First-principles data

Q: What does the Bethe-Salpeter equation for an X-ray absorption spectrum (on r²SCAN's bands) give for (NO2)PF6 in C2/m?
A: The X-ray absorption cross section at the first maximum of the nitrogen K edge from the Bethe–Salpeter equation is 15.235 Mb.